Calculated properties

r2SCAN run on orthorhombic Cu₂GeSeS₂ in Imm2 (remark: without scattering by electrons) finished: lattice thermal conductivity along the a axis at 300 K from the Boltzmann transport equation with r2SCAN = 5.62 W/m-K, lattice thermal conductivity along the b axis at 300 K (BTE, r2SCAN) = 4.47 W/m-K, c-axis lattice thermal conductivity at 300 K from the Boltzmann transport equation with r2SCAN = 4.31 W/m-K, direction-averaged phonon thermal conductivity of the isotopically pure crystal at 300 K from the Boltzmann transport equation with r2SCAN = 4.83 W/m-K, lattice thermal conductivity along the most conductive direction at 300 K (BTE, r2SCAN) = 5.62 W/m-K
r²SCAN+rVV10 run on tetragonal Mg₄Te₃Se in P4̄m2 finished: lattice thermal conductivity along the a axis at 300 K from the Boltzmann transport equation with r2SCAN = 10.79 W/m-K, lattice thermal conductivity along the b axis at 300 K (BTE, r2SCAN) = 10.79 W/m-K, c-axis lattice thermal conductivity at 300 K from the Boltzmann transport equation with r2SCAN = 8.70 W/m-K, phonon mean free path at 50% cumulative lattice thermal conductivity at 300 K (BTE, r2SCAN) = 94.7 nm, direction-averaged phonon thermal conductivity of the isotopically pure crystal at 300 K from the Boltzmann transport equation with r2SCAN = 10.57 W/m-K, four-phonon (4ph) share of scattering among the phonons responsible for heat transport at 300 K from the Peierls–Boltzmann equation in r2SCAN = 15.8 %
r²SCAN+rVV10 run on orthorhombic Sc₂SeS₂ in Immm finished: lattice thermal conductivity along the a axis at 300 K from the Boltzmann transport equation with r2SCAN = 13.39 W/m-K, lattice thermal conductivity along the b axis at 300 K (BTE, r2SCAN) = 10.35 W/m-K, c-axis lattice thermal conductivity at 300 K from the Boltzmann transport equation with r2SCAN = 7.62 W/m-K, phonon mean free path at 50% cumulative lattice thermal conductivity at 300 K (BTE, r2SCAN) = 35.8 nm, direction-averaged phonon thermal conductivity of the isotopically pure crystal at 300 K from the Boltzmann transport equation with r2SCAN = 10.61 W/m-K, four-phonon (4ph) share of scattering among the phonons responsible for heat transport at 300 K from the Peierls–Boltzmann equation in r2SCAN = 14.5 %
r2SCAN run on trigonal CsAs₃O₈ in P3̄ finished: lattice thermal conductivity along the a axis at 300 K from the Boltzmann transport equation with r2SCAN = 3.16 W/m-K, lattice thermal conductivity along the b axis at 300 K (BTE, r2SCAN) = 3.16 W/m-K, c-axis lattice thermal conductivity at 300 K from the Boltzmann transport equation with r2SCAN = 1.05 W/m-K, phonon mean free path at 50% cumulative lattice thermal conductivity at 300 K (BTE, r2SCAN) = 7.3 nm, direction-averaged phonon thermal conductivity of the isotopically pure crystal at 300 K from the Boltzmann transport equation with r2SCAN = 2.46 W/m-K, four-phonon (4ph) share of scattering among the phonons responsible for heat transport at 300 K from the Peierls–Boltzmann equation in r2SCAN = 13.0 %